Simulation summary

LDA run on B2NP (space group R3m), (11-20) surface, 8.6 Å film finished: surface energy σ = 0.76 J m⁻²